DFT results

amorphous oxide with a metal composition of In:Ga:Zn = 5:1:3, In atom (bonded to 6 O; 3.71 Å from the defect) at an O vacancy holding one H (charge +1; as H on metal; the missing O was bonded to 3 In and 1 Zn; nearest metals In at 2.0 Å, In at 2.2 Å, Zn at 2.2 Å, In at 2.7 Å and In at 3.5 Å) by HSE06 on r2SCAN geometries (remark: such values missed their lab check, which had only other elements; a learned potential made the glass) -> quadrupole coupling C_Q of ¹¹⁵In 158 MHz